Computed values

crystal & symmetry & system & method & remark & result \\
\hline
RhAl & Pm$\bar{3}$m, #221 & vacancy-mediated Co diffusion, Rh-site species + V_Rh pair, chemical-potential range cut off by elemental precipitation or spontaneous vacancies, stability against other compounds not imposed & PBEsol on r²SCAN geometries & the same calculation in r2SCAN missed its lab check; an upper bound; diffusion in real samples may be far faster & activation energy for diffusion including vacancy formation in the rhodium-rich limit 5.43 eV; activation energy for diffusion including vacancy formation in the aluminum-rich limit 3.49 eV \\
NiSi$_{2}$ & Fm$\bar{3}$m, #225 & vacancy-mediated Cu diffusion, Ni-site species + V_Ni pair, chemical-potential range cut off by elemental precipitation or spontaneous vacancies, stability against other compounds not imposed & DFT (r2SCAN) & this method missed its lab check; an upper bound; diffusion in real samples may be far faster & activation energy for diffusion including vacancy formation in the nickel-rich limit 5.08 eV; activation energy for diffusion including vacancy formation in the silicon-rich limit 4.74 eV \\
IrSi & Pnma, #62 & vacancy-mediated Nb diffusion, Ir-substitutional, in a pair with V_Ir, axes chosen so that c > a > b, rich limits at Δμ$_{i}$ = 0 or zero vacancy formation energy, whichever is reached first, without other compounds & PBEsol on r²SCAN geometries & the same calculation in r2SCAN missed its lab check; an upper bound; diffusion in real samples may be far faster & activation energy for diffusion including vacancy formation in the iridium-rich limit 4.61 eV; activation energy for diffusion including vacancy formation in the silicon-rich limit 3.15 eV \\
Mo$_{3}$Al & Pm$\bar{3}$n, #223 & vacancy-mediated Sc diffusion, Mo-site species + V_Mo pair, chemical-potential range cut off by elemental precipitation or spontaneous vacancies, stability against other compounds not imposed & DFT (r2SCAN) & this method missed its lab check; an upper bound; diffusion in real samples may be far faster & activation energy for diffusion including vacancy formation in the molybdenum-rich limit 6.59 eV; activation energy for diffusion including vacancy formation in the aluminum-rich limit 6.24 eV \\
Ru$_{2}$Al$_{3}$ & I4/mmm, #139 & vacancy-mediated Mn diffusion, Ru-site species + V_Ru pair, chemical-potential range cut off by elemental precipitation or spontaneous vacancies, stability against other compounds not imposed & PBEsol on r²SCAN geometries & the same calculation in r2SCAN missed its lab check; an upper bound; diffusion in real samples may be far faster & activation energy for diffusion including vacancy formation in the ruthenium-rich limit 5.61 eV; activation energy for diffusion including vacancy formation in the aluminum-rich limit 3.94 eV \\
Pd$_{2}$Si & P$\bar{6}$2m, #189 & vacancy-mediated Sc diffusion, Pd-site species + V_Pd pair, chemical-potential range cut off by elemental precipitation or spontaneous vacancies, stability against other compounds not imposed & DFT (r2SCAN) & this method missed its lab check; diffusion in real samples may be far faster & activation energy for diffusion including vacancy formation in the palladium-rich limit 2.67 eV; activation energy for diffusion including vacancy formation in the silicon-rich limit 1.63 eV \\
WC & P$\bar{6}$m2, #187 & vacancy-mediated Rh diffusion, C-site species + V_C pair, chemical-potential range cut off by elemental precipitation or spontaneous vacancies, stability against other compounds not imposed & DFT (r2SCAN) & this method missed its lab check; an upper bound; diffusion in real samples may be far faster & activation energy for diffusion including vacancy formation in the tungsten-rich limit 4.94 eV; activation energy for diffusion including vacancy formation in the carbon-rich limit 5.40 eV \\
ZrSi2 & Cmcm & In migration by the vacancy mechanism, on Si's site, paired with a vacancy of Si, axes c < a < b, rich limits set by the pure elements or spontaneous vacancies, ignoring other compounds & optB86b-vdW on r²SCAN geometries & the same calculation in r2SCAN missed its lab check; diffusion in real samples may be far faster & activation energy for diffusion including vacancy formation in the zirconium-rich limit 1.03 eV; activation energy for diffusion including vacancy formation in the silicon-rich limit 2.04 eV \\
ZrC & Fm-3m & Ir migration by the vacancy mechanism, on Zr's site, paired with a vacancy of Zr, rich limits set by the pure elements or spontaneous vacancies, ignoring other compounds & optB86b-vdW on r²SCAN geometries & the same calculation in r2SCAN missed its lab check; a lower path may be missing; diffusion in real samples may be far faster & activation energy for diffusion including vacancy formation in the zirconium-rich limit 10.86 eV; activation energy for diffusion including vacancy formation in the carbon-rich limit 9.67 eV \\
Zr & P6$_{3}$/mmc, #194 & vacancy-mediated Nb diffusion, occupying the Zr lattice site, associated with a missing Zr atom & DFT (r2SCAN) & this method missed its lab check on differences between solutes & diffusion activation energy at the equilibrium vacancy concentration 2.94 eV; Q at fixed vacancy concentration 0.64 eV \\
W$_{2}$C & P$\bar{3}$1m, #162 & vacancy-mediated Ir diffusion, W-site species + V_W pair, chemical-potential range cut off by elemental precipitation or spontaneous vacancies, stability against other compounds not imposed & DFT (r2SCAN) & this method missed its lab check; diffusion in real samples may be far faster & activation energy for diffusion including vacancy formation in the tungsten-rich limit 3.92 eV; activation energy for diffusion including vacancy formation in the carbon-rich limit 3.88 eV \\
NbC & Fm$\bar{3}$m, #225 & vacancy-mediated Ir diffusion, Nb-site species + V_Nb pair, chemical-potential range cut off by elemental precipitation or spontaneous vacancies, stability against other compounds not imposed & DFT (r2SCAN) & this method missed its lab check; diffusion in real samples may be far faster & activation energy for diffusion including vacancy formation in the niobium-rich limit 7.14 eV; activation energy for diffusion including vacancy formation in the carbon-rich limit 7.07 eV \\